First-principles data

When Hf2Ni2Sn (space group P4/mbm) is calculated with HSE06 (remark: not checked against measurements; the lattice has imaginary phonons at 295 K in one or more functionals), the Fermi surface area summed over both spins is 17.0 Å⁻², the mean Fermi velocity is 6.57 ×10⁵ m/s and the density of states at the Fermi level is 0.280 states/(eV atom).